Simulation summary

With r2SCAN+rVV10, we obtain for hexagonal Cu2Ni3Y in P6/mmm, No. 191 a volume of 13.5 Å³ per atom.